Compound, Symmetry, Theory, Remark, ΔH_f [eV per atom]
Hf₂TiW₃C₂, No. 156, OFR2, -, -0.13
RuPdSi, No. 129, MS-PBEl, doubtful: it relaxed to a cell whose proportions differ from the given one's by over 8%, -0.29
Cd₃S₂Se, No. 160, HSE06 hybrid DFT, doubtful: it includes the strain energy of another functional's geometry, -0.77
In₄Bi, No. 164, GGA-PBEsol, -, 0.02